{"formula": "cubic dysprosium oxide", "case": "substitutional C impurity at the Dy site, 24d Wyckoff site with 6 oxygen neighbors, average site–O distance 2.28 Å", "xc": "DD-RSH-CAM", "remark": "a further charge may be stable; this method missed its lab check", "maximum stable charge state, q_max [e]": 1, "minimum stable charge q_min [e]": -3}